{"formula": "the gas-phase reaction Rh(EtCp)(CO)2 → Rh(EtCp)(CO) + CO", "xc": "a collision-limit estimate on PBE0-D3(BJ) with Lindemann falloff", "remark": "not checked against measurements; a ground state's spin is unsure", "log10 of an upper bound on the rate constant in s⁻¹ at 300 °C, in 100 Pa of N2": -3.3}
{"formula": "the aqueous reaction H2O2 + Si(OH)3(OSiF3) → SiF3(OOH) + Si(OH)4", "case": "undissociated molecules at 1 mol/L in pure water, no explicit solvent", "xc": "DLPNO-CCSD(T)/CBS//B3LYP-D4 plus ωB97M-V/SMD solvation", "remark": "checked against only a few measurements", "free energy of reaction ΔGr (T = 25 °C) [kJ/mol]": 41.3}
{"formula": "amorphous Al2O3 with 7.2 OH per nm²", "case": "reaction MoCl5 → MoCl4* + Cl* at a full inhibitor layer of 1-octanethiol (bound by OctSH + OH* → C8H17S* + H2O; 4.5 per nm²), less one molecule per cell,, 1.11 nm² cell", "xc": "rev-vdW-DF2//r2SCAN+rVV10", "remark": "not checked against measurements; a product has no bond to the surface, and might desorb; a surface atom is drawn up, over an unknown barrier; one patch of a glass that a learned potential made; the slab has a lower form", "adsorbed-product state energy with respect to the isolated reactants [eV]": -0.36}
{"formula": "substitutional Ni at a top-layer Si site of the Si-terminated Mo3Si(110) surface", "xc": "r2SCAN+rVV10 on rescaled rev-vdW-DF2 geometries", "remark": "the same calculation in rev-vdW-DF2 missed its lab check on pure metals", "substitutional formation energy referenced to ferromagnetic solid Ni and to solid Si [eV]": 2.19, "segregation energy ΔE_seg referenced to a like site 3.2 Å beneath the surface (negative values favour this site) [eV]": 0.95}
{"formula": "gas-phase dissociative electron attachment e⁻ + Si(NMe2)(OMe)2 → Si(OMe)2 + NMe2⁻", "xc": "ωB97M-V//ωB97X-D3(BJ)", "remark": "not checked against measurements", "thermodynamic energy threshold E_thr at 0 K [eV]": 1.30}
{"formula": "SiBr2I(ads) on the mixed Si–Ti termination of C54-TiSi2(131) (unit cell edges a < b < c)", "xc": "rev-vdW-DF2", "remark": "this method missed its lab check; some starts fell apart, so it may be short-lived", "formation energy referenced to gas-phase HBr, SiH4, HI and H2 [eV]": -4.86}
{"formula": "Ni_2 on clean Ge(100)-p(2×2) with buckled dimers", "case": "lowest-energy configuration found, surface reaction allowed", "xc": "PBEsol", "remark": "the same calculation in r2SCAN+rVV10 missed its lab check; an atom lies within the surface; it reacts with the surface, and a lower structure may well be missing", "binding energy per atom relative to isolated adatoms (positive = bound) [eV]": 0.48, "formation energy per atom relative to the bulk metal [eV]": 0.17, "mean adsorption energy per atom relative to free atoms (positive = exothermic) [eV]": 5.29}
{"formula": "the reaction Co(CH2CHCH2)(CO)3* + H* → Co(CO)3* + CH3CHCH2* on Co/Si-terminated CoSi(100)", "xc": "optB88-vdW//rev-vdW-DF2", "remark": "the same calculation in rev-vdW-DF2 missed its lab check; the saddle is only one stage's, and another may be higher; DFT didn't follow the whole path", "energy barrier measured from the isolated adsorbed reactants [eV]": 0.76}
{"formula": "(001)-oriented Si with an otherwise H-saturated 2×1 surface reconstruction", "case": "reaction Ga(C2H5)2* → GaH(C2H5)* + C2H4(g) (β-hydride elimination; the group's β H atom goes to the Ga atom that bore the alkyl) at the two atoms of one dimer (Si-Ga(C2H5)2 and Si-H), in-plane supercell area of 2.36 nm²", "xc": "r2SCAN+rVV10", "length of the newly formed H–Ga bond in the product [Å]": 1.56}
{"formula": "AlCl2F adsorbed on Al/Rh-terminated RhAl(110)", "xc": "detailed balance with unit sticking on r2SCAN+rVV10//rev-vdW-DF2", "remark": "the same calculation in rev-vdW-DF2 missed its lab check on binding energies; some starts fell apart, so it may be short-lived", "log10 k_des (s⁻¹) at 200 °C": -6.6, "log10 k_des (s⁻¹) at 300 °C": -2.5, "log10 k_des (s⁻¹) at 400 °C": 0.3}
{"formula": "Ru(chd) adsorbed on Ru(0001) precovered with 7.5 CO per nm²", "case": "1.59 nm² cell, chd: 1,3-cyclohexadiene", "xc": "optB88-vdW//rev-vdW-DF2", "remark": "the same calculation in rev-vdW-DF2 missed its lab check on clean surfaces", "formation energy with Ru(s), CH4(g) and H2(g) as reference states [eV]": 5.71}
{"formula": "amorphous TiO2 with 4.1 OH per 100 Å² of surface", "case": "reaction MoCl5 → MoCl4* + Cl* at a full inhibitor layer of aniline (bound by aniline + OH* → C6H6N* + H2O; 2.7 per nm²), A = 1.46 nm² per cell", "xc": "r2SCAN+rVV10", "remark": "one patch of a glass that a learned potential made", "Bader charge on the reacting Ti atom in the transition state [e]": 2.23, "Bader charge on the reacting O atom in the transition state [e]": -1.15, "Bader charge on the reacting Mo atom in the transition state [e]": 2.12, "Bader charge on the reacting Cl atom in the transition state [e]": -0.57}
{"formula": "CF3 adsorbed on bare RuAl(110)", "case": "coverage 1.00 per nm², reacted: split into CF (on Ru) and 2 × F (on Al and Ru), 2 C-F bonds opened", "xc": "vdW-DF2", "remark": "the same calculation in r2SCAN+rVV10 missed its lab check; other products may be lower", "reactive chemisorption energy, gas-phase reference (negative = exothermic) [eV]": -4.37}
{"formula": "indium phosphide (InP)", "case": "S replacing P, charge state +1, free-carrier scattering neglected, defect concentration 1 × 10²⁰ cm⁻³", "xc": "r2SCAN + T-matrix and Boltzmann transport", "remark": "this method missed its lab check on dopants that give free carriers; the defect's scattering is probably a little low", "mean phonon scattering rate at 0.5 THz due solely to defect-induced IFC changes [ns⁻¹]": 0.0034, "mean phonon scattering rate at 1 THz due solely to defect-induced IFC changes [ns⁻¹]": 0.11, "mean phonon scattering rate at 1.5 THz due solely to defect-induced IFC changes [ns⁻¹]": 2.6, "mean phonon scattering rate at 2 THz due solely to defect-induced IFC changes [ns⁻¹]": 12, "mean phonon scattering rate at 3 THz due solely to defect-induced IFC changes [ns⁻¹]": 3.6}
{"formula": "a-InGaZnO (In:Ga:Zn = 10:1:1)", "case": "O atom (neighbours In at 2.08 Å (which has 5 O), In at 2.14 Å (6 O), In at 2.25 Å (6 O)), defect-free quenched configuration #4, spectral broadening 1 eV, measured ZnO peak used as the energy calibration standard", "xc": "r2SCAN with a full core hole", "remark": "not checked against measurements; a learned potential made the glass", "O K-edge XANES peak height (absolute cross section, peak 1 of 2) [Mb]": 0.93, "σ_peak (O K-edge, 2nd of 2 peaks) [Mb]": 0.79}
{"formula": "amorphous In2O3 network", "case": "reaction In-O + H2O → In-OH + H-O of one molecule with one In-O bond, one site selected for a low-lying transition state and product, d(In–O) = 2.07 Å, ∠In–O–In = 90° and 143° involving this bond, attacked In with 5 O neighbors, leaving O with 3 In", "xc": "rev-vdW-DF2 on r2SCAN+rVV10 geometries", "remark": "not checked against measurements; a learned potential made the glass; other bonds change too; the search is unsure in glasses with a metal", "insertion energy of the intact molecule from the gas phase to a site beside the bond in the empty glass [eV]": 0.44}
{"formula": "melt-quenched amorphous InGaZnO4 (quench rate 270 K/ps)", "case": "Ga atom (bonded to 5 O; 3.54 Å from the defect) at interstitial H (charge -1; as H on metal; nearest metals Zn at 1.6 Å, In at 1.8 Å, Ga at 2.5 Å, Zn at 3.0 Å and In at 3.2 Å)", "xc": "HSE06 on r2SCAN geometries", "remark": "such values missed their lab check; a learned potential made the glass; usually not the lowest form at this charge", "⁷¹Ga quadrupolar coupling constant C_Q [MHz]": -20.5}
{"formula": "dissociative electron attachment to gas-phase HSCH2CH2SH forming SH⁻ and CH2CH2SH", "case": "parent molecule: 1,2-ethanedithiol", "xc": "B2GP-PLYP-D3(BJ)//ωB97X-D3(BJ)", "remark": "not checked against measurements", "thermodynamic energy threshold E_thr at 0 K [eV]": 0.85}
{"formula": "alpha-cristobalite SiO2(101) with 4.9 surface OCH3 sites/nm²", "case": "(dimethylamino)trimethylsilane adsorbed, A = 1.63 nm² per cell", "xc": "transition-state theory on ωB97M-V//r2SCAN+rVV10", "remark": "not checked against measurements; a lower, reacted state exists", "decadic logarithm of the molecular desorption rate constant in s⁻¹ at 150 °C": 12.4}
{"formula": "palladium tin silicide (Pd5SnSi)", "sg": "P4/mmm, tetragonal", "case": "r²SCAN geometry", "xc": "HSE06", "ballistic conductance per unit area across the (001) plane [×10¹⁵ S/m²]": 0.273, "ballistic conductance per unit area across the (100) plane [×10¹⁵ S/m²]": 0.256, "ballistic conductance per unit area across the (110) plane [×10¹⁵ S/m²]": 0.268, "ballistic conductance per unit area across the (101) plane [×10¹⁵ S/m²]": 0.259, "ballistic conductance per unit area across the (111) plane [×10¹⁵ S/m²]": 0.261}
{"formula": "bond scission in Si3H8* to give SiH3SiH2* and SiH3* on NiSi(010) with a mixed Ni–Si termination (axis convention b < a < c)", "xc": "r2SCAN+rVV10//rev-vdW-DF2", "remark": "the same calculation in rev-vdW-DF2 missed its lab check", "ETS relative to the gas-phase reactant [eV]": -1.28}
{"formula": "Cu native-oxide surrogate, Cu2O(100) with 5.6 bridging OH per square nanometer", "case": "reaction O-H* + Ru(tmm)(CO)3 → O-Ru(CO)3(tmm·H)* (Ru(tmm)(CO)3 = tricarbonyl(trimethylenemethane)ruthenium) at a full inhibitor layer of butanethiol (bound by BuSH + OH* → C4H9S* + H2O; 5.6 per nm²), less one molecule per cell,, surface cell area 1.43 nm², p = 10 Pa", "xc": "transition-state theory on optB88-vdW//r2SCAN+rVV10", "remark": "not checked against measurements; from a constrained structure, not a true saddle; the final products' energy is unknown; with estimated vibrations", "common logarithm of the net per-site reaction rate in s⁻¹ at 150 °C, competition from other reactions ignored": -49.3, "common logarithm of the net per-site reaction rate in s⁻¹ at 250 °C, competition from other reactions ignored": -40.0, "common logarithm of the net per-site reaction rate in s⁻¹ at 350 °C, competition from other reactions ignored": -33.7}
{"formula": "a-InGaZnO (In:Ga:Zn = 3:1:2)", "case": "O atom (neighbours Zn at 1.97 Å (which has 5 O), In at 2.10 Å (5 O), In at 2.18 Å (5 O), In at 2.27 Å (5 O); 2.55 Å from the defect) at an O vacancy holding one H (charge +1; as H on metal; the missing O was bonded to 4 In; nearest metals In at 2.1 Å, In at 2.3 Å, In at 2.3 Å, In at 2.5 Å and Ga at 3.5 Å)", "xc": "r2SCAN", "remark": "such values missed their lab check; a learned potential made the glass; the sign means little, as η is near 1", "¹⁷O quadrupole coupling constant (C_Q) [MHz]": 3.21, "EFG asymmetry parameter η": 0.90}
{"formula": "2H-WS2:Nb (P63/mmc, 12.5% W-site substitution, [Nb] = 2.3×10²¹ cm⁻³)", "case": "bulk layered crystal, periodic array of neutral dopants, at the undoped r2SCAN+rVV10 lattice, site symmetry -6m2", "xc": "r2SCAN+rVV10", "remark": "not checked against measurements", "mean NN distance dNN of Nb [Å]": 2.434, "Nb off-centering distance [Å]": 0.00, "average first-shell distance around the replaced atom in the undoped lattice [Å]": 2.409}